Computed values

(110)-oriented cubic perovskite SrNbO$_3$ surface, half a layer of O termination above SrNbO / r²SCAN / displacement of surface oxygen atoms away from the middle of the slab -0.44 Å
(10$\bar{1}$0)-oriented hcp erbium metal surface, Er termination above Er / r²SCAN (remark: 4f moments left out) / local magnetic moment of the topmost Er atoms 0.23 μ_B
monoclinic HfO2 [P21/c], C on O's site next to W on Hf's site / HSE (remark: the host may rearrange around C_O–W_Hf(+7); C_O–W_Hf(+7) may not be converged; C_O–W_Hf can rearrange into a lower defect) / metastable (+7/+6) transition level above the valence band 1.77 eV / metastable (+7/+6) transition level below the conduction band 3.92 eV
AlVMoO7 [Pnma], (100) surface, ending in O over MoO2 / r²SCAN / specific surface energy 0.39 J m⁻²
(11$\bar{1}$)-oriented BiRuO$_4$ surface [C2/c], O termination above half a layer of Bi and O / r²SCAN / local magnetic moment of the topmost Ru atoms 1.23 μ_B
(110)-oriented W(PO$_4$)F surface [C2/c], half a layer of W termination above F, from the bulk band edges / HSE / EA 4.56 eV
La3ZnAlS7 [P63], Al vacancy, in the growth that favours it most / r2SCAN with HSE06 band edges (remark: further charges may be stable) / E$_f$(q = +3, E$_F$ = E$_{VBM}$) -0.35 eV / E$_f$(q = +2, E$_F$ = E$_{VBM}$) 0.61 eV / E$_f$(q = +1, E$_F$ = E$_{VBM}$) 1.57 eV / E$_f$(q = 0, E$_F$ = E$_{VBM}$) 3.28 eV / E$_f$(q = -1, E$_F$ = E$_{VBM}$) 4.19 eV / E$_f$(q = -2, E$_F$ = E$_{VBM}$) 6.13 eV
zinc-blende GaAs [F-43m], C on As's site next to Te on As's site / HSE (remark: shallow levels aren't counted) / only stable defect charge 0 e
AgIn$_x$Rh$_{1-x}$O$_2$ (x = 0.733) [R$\bar{3}$m], random alloy / r²SCAN / enthalpy of mixing 5.1 meV/atom / interaction parameter of mixing Ω$_{mix}$ 0.104 eV per shared site / density 7.36 g/cm³ / relative volume deviation from Vegard's law -0.1 %
(101)-oriented BaNiCuAs$_2$ surface [I$\bar{4}$m2], As termination above Ni / r²SCAN / work function φ 4.27 eV
NdSeF [P4/nmm], (101) surface, ending in Se over F, from the bulk band edges / r²SCAN (remark: 4f levels left out) / EA 4.52 eV
Sr$_2$CuGaO$_3$S [P4/nmm], Va$_{\mathrm{S}}$, in the growth that favours it most / r2SCAN with HSE06 band edges (remark: further charges may be stable) / formation energy ΔE$_f$ with the Fermi level at the center of the bandgap 1.78 eV
Cu$_3$Nb$_2$O$_8$ [P$\bar{1}$], copper vacancy diffusion, ion charge: 2, path: the easiest / r2SCAN on a learned potential's paths / migration barrier 0.80 eV
α-BeCl2 [Ibam], O on Cl's site / DD-RSH-CAM / (+1/0) donor level above the valence band 2.48 eV / (+1/0) donor level below the conduction band 7.66 eV / (0/−1) acceptor level above the valence band 4.11 eV / (0/−1) acceptor level below the conduction band 6.03 eV
CaIr2P2 [P3221], (10-10) surface, ending in P over Ir, from the bulk band edges / r²SCAN / ionization potential (IP) 4.85 eV
(210)-oriented magnesium tetraborate surface [Cmcm], O (out of B$_3$O$_6$) termination above BO, B$_2$O$_3$ (out of B$_3$O$_6$), Mg, BO$_3$ (out of B$_3$O$_6$), BO, B$_3$O$_5$ (out of B$_3$O$_6$) and Mg, from the bulk band edges / HSE / ionization potential (IP) 9.47 eV